Calculated properties

Task: estimate the r2SCAN+rVV10 result for the reaction O-H* + Hf(NMe2)4 → O-Hf(NMe2)3* + HNMe2 (first ligand exchange) on hydroxylated monoclinic-phase HfO2 (001), bridging OH site density 7.6 per nm² (1.06 nm² slab cell) (remark: crowded by its periodic images).
Answer: Bader charge of the reacting H atom at the transition state 0.58 e, Bader charge of the reacting Hf atom at the transition state 2.54 e and Bader charge of the reacting N atom at the transition state -1.24 e